We ran GGA-PBEsol on hexagonal ZrPdSi (P-62m) and found that its lowest Γ-point phonon frequency excluding acoustic modes (imaginary reported as negative) is 97.52 cm^-1.

When the point defect V_N× (next to 3 Ca and 3 Nb) in rhombohedral Ca₄HfNb₃N₈ (R-3m) (32-atom cell, from the pure elements) is calculated with r²SCAN, the E_f is 3.42 eV.

When the point defect Ta_Ir (13-fold site) in tetragonal Ir₃Si (I4/mcm) (1 in 24) is calculated with GGA-PBEsol, the ΔE_sub is -0.98 eV.

We ran HSE on the orthorhombic Cs₂SnBrI₃(100) surface (Immm) (5.8 Å film) and found that its calculated minimum direct band gap is 2.273 eV.

We ran HSE on the point defect V_O× in tetragonal LuCu₂O₄ (I4₁/a) (28-atom cell) and found that its near-Fermi-level density of states (DOS, window half-width ≈ 0.4 eV) is 0.038 states/eV per atom, its near-E_F spin polarization is 15.37 %, its total spin moment m_s of the cell is 6 Bohr magnetons and its largest local magnetic moment (spin contribution) is 0.714 Bohr magnetons.

When the point defect Seᵢ× in rhombohedral PbCd₅Se₆ (R3) (24-atom cell) is calculated with DSH+SOC, the calculated max. energy gap near E_F is 1.613 eV and the calculated occupied-unoccupied gap is 1.613 eV.

We ran optB88-vdW on MgMnRh2 (P4/mmm) and found that its near-Fermi-level density of states (DOS, window half-width ≈ 0.4 eV) is 0.666 states/eV per atom and its largest local magnetic moment (spin contribution) is 3.286 Bohr magnetons.

When the point defect Ga_C (site 1 of 2) in monoclinic Y₂C₃N₆ (C2/m) (1 in 9) is calculated with SevenNet-l3i5 (machine-learned potential), the ΔE_sub is 2.91 eV.

We ran r2SCAN+SOC on the point defect In_Ru in hexagonal Ru₂B₃ (P6₃/mmc) (1 in 16) and found that its near-Fermi-level density of states (DOS, window half-width ≈ 0.4 eV) is 0.233 states/eV per atom.

We ran HSE on F substituting for O (site 2 of 3) in AgInSe2O8 (C2/m) (1 in 32) and found that its ΔE_sub is -0.05 eV.

We ran r²SCAN on orthorhombic Au₄InPbSb₂ (Fmmm) and found that its cell parameter a is 8.024 angstrom, its lattice parameter b is 8.193 angstrom, its unit-cell edge length c is 11.52 angstrom, its density is 11.87 g/cm3, its avg. NN distance r_NN is 2.848 angstrom and its Pb–neighbour distance averaged over the 6 closest atoms is 2.893 angstrom.

When Al substituting for Pb in Pb3Zn3V2TeO14 (P321) (1 in 6) is calculated with r²SCAN, the total spin moment m_s of the cell is 1 Bohr magnetons and the largest local magnetic moment (spin contribution) is 0.153 Bohr magnetons.

We ran r2SCAN+D3(BJ)-ATM on the point defect Li_Ag in tetragonal Mg₄La₅Ag (P4/mmm) (1 in 4) and found that its near-Fermi-level density of states (DOS, window half-width ≈ 0.4 eV) is 1.004 states/eV per atom.

When monoclinic Ba₆PN₂ (C2/m) is calculated with r²SCAN, the cell parameter a is 18.70 angstrom, the lattice parameter b is 4.233 angstrom, the unit-cell edge length c is 9.793 angstrom, the density is 4.030 g/cm3, the avg. NN distance r_NN is 2.794 angstrom and the lattice parameter β (conventional cell) is 110.1 °.

When cubic BaPbHf₂O₆ (Fm-3m) is calculated with MS1, the calculated band gap is 3.29 eV.

We ran LDA on the tetragonal In₄Sn(001) surface (P4/nbm) (13.1 Å film) (remark: doubtful: it includes the strain energy of another functional's geometry) and found that its surface energy is 0.56 J/m2.

We ran r2SCAN+D3(BJ) on the point defect V_O× (site 1 of 7) in triclinic K₂Cu₃Ge₅O₁₄ (P-1) (48-atom cell, from the pure elements) and found that its E_f is 3.24 eV.

We ran r²SCAN on D019 titanium trialuminide and found that its near-Fermi-level density of states (DOS, window half-width ≈ 0.4 eV) is 0.505 states/eV per atom.

When a neutral Fe vacancy (12-fold site) in A15 Fe (Pm-3n) (32-atom cell, from the pure elements) is calculated with GGA-PBEsol, the E_f is 2.53 eV.

We ran r²SCAN on the point defect As_S (site 2 of 2) in rhombohedral CdHg₃S₂Te₂ (R3m) (25% As) and found that its calculated occupied-unoccupied gap is 0.000 eV.

We ran GGA-PBEsol on the point defect Ge_Sn in monoclinic Au₇AgSn₂Sb₂ (C2/m) (1 in 8) and found that its ΔE_sub is 0.33 eV.

We ran r2SCAN+rVV10 on the tetragonal ZrWO₄(110) surface (I4₁/amd) (5.2 Å film) and found that its near-Fermi-level density of states (DOS, window half-width ≈ 0.2 eV) is 0.212 states/eV per atom.

When the point defect Ge_Al in orthorhombic InAlPAs (I2₁2₁2₁) (1 in 8) is calculated with r²SCAN, the ΔE_sub is 2.19 eV.

When the point defect In_Ge in tetragonal BaMgAgGe₂ (I-4m2) (1 in 18) is calculated with MACE-MPA-0 (machine-learned potential), the ΔE_sub is 0.44 eV.

When In4GaAlN3As3 (Cm) is calculated with GGA-PBEsol, the near-Fermi-level density of states (DOS, window half-width ≈ 0.4 eV) is 0.193 states/eV per atom and the Ga₅AlN₃As₃–In₅AlN₃As₃ mixing energy (P31m endmembers as reference) is -37.27 meV atom⁻¹.

We ran GGA-PBEsol on SrIrGe3 (I4mm) and found that its enthalpy of formation is -0.58 eV per atom.

When the (010) surface of Zr3Ir2NiZnAl2 (Amm2) (12.2 Å film) is calculated with r²SCAN, the workfunction is 4.07 eV.

We ran r²SCAN on orthorhombic Sc₄BiTe₂S (Pmmm) (remark: doubtful: the cell and its end members may not have kept one structure) and found that its Sc₄BiS₃–Sc₄BiTe₃ mixing energy (Pmmm endmembers as reference) is 35.05 meV atom⁻¹.

We ran PBEsol+DMFT on Mg2NiO3 (P-3m1) and found that its maximum dynamically screened moment of a d shell in the paramagnetic state is 1.887 Bohr magnetons and its largest instantaneous d-shell magnetic moment is 1.915 Bohr magnetons.

We ran HISS on the (100) surface of RhNiP (P4/nmm) (3.5 Å film) (remark: doubtful) and found that its calculated band gap is 0.25 eV.

We ran r2SCAN+SOC on the tetragonal SrIr₂In₂(100) surface (I4/mmm) (6.7 Å film) and found that its near-Fermi-level density of states (DOS, window half-width ≈ 0.2 eV) is 0.457 states/eV per atom.

When the trigonal Fe₃Co₄Ge₂(0001) surface (P-3m1) (7.4 Å film) is calculated with r²SCAN, the workfunction is 4.30 eV.